Computed values

* Sr6ZrO8 [Fm-3m], Nb on Zr's site: r2SCAN with HSE06 band edges (remark: further charges may be stable) ZPL energy for hole capture by the 0 charge state 4.61 eV
* cubic BZO [Pm-3m, no. 221], vanadium-on-zirconium substitution, at the allowed chemical potentials that minimize its formation energy: r2SCAN with HSE06 band edges midgap formation energy 0.55 eV
* LaY2Au2Zn2Si4 [Immm]: r2SCAN Au-site V_zz -11.3 ×10²¹ V/m², Au quadrupolar asymmetry parameter η_Q 0.43, Au NQCC (absolute value) 150 MHz, highest Au NQR frequency 77.1 MHz
* Fe2IrPt9 [P4/mmm, no. 123]: r2SCAN Ir-site V_zz 4.87 ×10²¹ V/m², Ir quadrupolar asymmetry parameter η_Q 0.01, Ir NQCC (absolute value) 96.0 MHz, highest Ir NQR frequency 48.0 MHz
* Cu2HgSnTeS3 [Cm, no. 8]: r2SCAN Hg-site V_zz -3.37 ×10²¹ V/m², Hg quadrupolar asymmetry parameter η_Q 0.45
* CaAg3Ni4O12 [Im-3, no. 204]: r2SCAN spin-wave exchange stiffness D 949 meV Å², exchange constant A 5.7 pJ/m
* Cs12PaO7 [R-3, no. 148]: r2SCAN+rVV10 nearest-neighbour bond length d(Pa–O) 2.21 Å, nearest-neighbour bond length d(Cs–O) 2.79 Å
* Ca3CrN4 [Pnma, no. 62]: r2SCAN with spin–orbit coupling thermopower S (undoped, a direction, 900 K) 13 μV K⁻¹
* Cr2RhWO8 [Cmmm, no. 65]: r2SCAN+U shifted to the HSE06 gap n(589 nm) 2.34
* ScAu2Ga [P63/mmc]: r2SCAN Au-site V_zz -5.49 ×10²¹ V/m², Au quadrupolar asymmetry parameter η_Q 0.00
* Sr3SF3 [R-3, no. 148]: r2SCAN shifted to the HSE06 gap direct-transition absorption coefficient α(589 nm) 24 per μm
* Na2PaGeSe4 [P2/m, no. 10]: r2SCAN+rVV10 E_f -1.2 eV/atom